First-principles data

Calculations on Co<sub>4</sub>NiSi<sub>5</sub> (P4/m) with PBEsol+DMFT yield a largest persistent d-electron local moment in the paramagnet of 0.167 μB and a largest equal-time local magnetic moment of any d shell of 1.304 μB. With PBEsol+DMFT, we obtain for HfZr<sub>2</sub>TiN<sub>4</sub> (I-4m2) a largest persistent d-electron local moment in the paramagnet of 0.190 μB and a largest equal-time local magnetic moment of any d shell of 1.453 μB. Calculations on the (110) surface of VMnCoSi (F-43m) (4.0 Å film) with PBEsol+DMFT yield a largest persistent d-electron local moment in the paramagnet of 0.840 μB, a largest equal-time local magnetic moment of any d shell of 2.164 μB and a QP mass enhancement of 1.668. Calculations on a neutral V<sub>Al</sub> center (6-fold site) in Rh<sub>2</sub>Al<sub>3</sub> (P-3m1) (30-site supercell) with PBEsol+DMFT yield a largest persistent d-electron local moment in the paramagnet of 0.061 μB and a largest equal-time local magnetic moment of any d shell of 1.111 μB. Calculations on Pt<sub>2</sub>NiCuAl<sub>2</sub> (R3m) with PBEsol+DMFT yield a largest persistent d-electron local moment in the paramagnet of 0.274 μB and a largest equal-time local magnetic moment of any d shell of 1.027 μB. With PBEsol+DMFT, we obtain for Ti<sub>2</sub>Pt<sub>9</sub>In (P4/mmm) a largest persistent d-electron local moment in the paramagnet of 0.000 μB and a largest equal-time local magnetic moment of any d shell of 1.548 μB. Calculations on Mo<sub>2</sub>Ir<sub>5</sub>Pt (Amm2) with PBEsol+DMFT yield a largest persistent d-electron local moment in the paramagnet of 0.101 μB, a largest equal-time local magnetic moment of any d shell of 1.764 μB and a QP mass enhancement of 1.039. With PBEsol+DMFT, we obtain for O substituting for N in Mn3GaN (R-3m) (1 in 7) a largest persistent d-electron local moment in the paramagnet of 1.439 μB and a largest equal-time local magnetic moment of any d shell of 2.399 μB.